Q: What does PBE0-D3(BJ)/SMD//B3LYP-D4 give for the aqueous cleavage of the Si-C bond of Si(OH)3-C≡CH (a cluster model of a low-k film, as made or after a plasma) by acid hydrolysis with H3O⁺ (explicit solvation by 3 further H2O, 1 mol dm⁻³ etchant, by an associative mechanism) (remark: this method missed its lab check; probably too high, as the hydronium must stay beside the bond)?
A: The Gibbs free energy of the reactant complex relative to the separated reactants at 25 °C is 24.7 kJ/mol, the free energy of the Si–O bond-forming transition state TS1 relative to the isolated reactants at 25 °C is 82.9 kJ/mol, the free energy ΔG of the reaction intermediate referenced to infinitely separated reactants (adduct, 25 °C) is 76.5 kJ/mol, the Gibbs free energy of TS2 (Si–C bond cleavage with 3 H transfers) relative to the separated reactants at 25 °C is 143.5 kJ/mol and the Gibbs free energy of the product complex relative to the separated reactants at 25 °C is -23.3 kJ/mol.

Task: estimate the PBE0-D3(BJ)/SMD//B3LYP-D4 result for the EDA-assisted Si–Si hydrolysis step in aqueous silicon etching (cluster model Si(SiH3)(OH)2-SiH3) (explicit solvation by 3 further H2O, 1 mol dm⁻³ etchant, by an associative mechanism) (remark: this method missed its lab check).
Answer: Gibbs free energy of the reactant complex relative to the separated reactants at 25 °C -7.8 kJ/mol, ΔG(separated reactants → TS1) for Si-O formation with 2 H transfers at 25 °C 50.3 kJ/mol, ΔG for forming the first intermediate, an adduct, from the separate reactants at 25 °C 25.5 kJ/mol, ΔG‡ of TS2 (Si–Si scission, 25 °C) measured from the separated reactants 29.9 kJ/mol, second-intermediate free energy referenced to the free reactants (bond broken, entering group bonded to the centre, 25 °C) -2.5 kJ/mol and free energy of the third activated complex (H transfer) relative to the sum of the individual reactant free energies at 25 °C -3.8 kJ/mol

Task: estimate the ωB97M-V/SMD//B3LYP-D4 result for the aqueous cleavage of the Si-F bond of SiH(SiH3)2-F (a cluster model of silicon after a halogen's etch) by water (3 further explicit waters, in pure water, associative path) (remark: this method missed its lab check).
Answer: Gibbs free energy of the reactant complex relative to the separated reactants at 25 °C 17.2 kJ/mol, free energy ΔG of the reaction intermediate referenced to infinitely separated reactants (adduct, 25 °C) 68.8 kJ/mol and Gibbs free energy of the product complex relative to the separated reactants at 25 °C 29.6 kJ/mol

Q: What does PBE0-D3(BJ)/SMD//B3LYP-D4 give for the aqueous oxidation of the Si-Si bond of SiH3-SiH3 (a cluster model of silicon) by peracetic acid with HF (3 further explicit waters, etchant at 1 mol/L, its parts already together, one-step oxidation) (remark: this method missed its lab check)?
A: The Gibbs free energy of the reactant complex relative to the separated reactants at 25 °C is 23.4 kJ/mol, the Gibbs energy of the transition state relative to the separated reactants (2 Si-O bonds form, Si-Si breaks, O-O breaks and 4 H transfers, 25 °C) is 105.6 kJ/mol and the Gibbs free energy of the product complex relative to the separated reactants at 25 °C is -457.8 kJ/mol.